wurtzite GaN [P63mc], Rh on Ga's site, charge 0, spin 1, about C3v symmetry, nucleus: Ga with 4 N at 1.94 to 1.95 Å, 6.39 Å from the atom with the most spin, mean of 6 alike by HSE06 -> C_Q(⁶⁹Ga) 3.10 MHz, nuclear quadrupole coupling asymmetry η 0.44, Voronoi atomic spin population ρ 0.001 electrons, spin-up minus spin-down p occupation in the atom's PAW sphere 0.001 electrons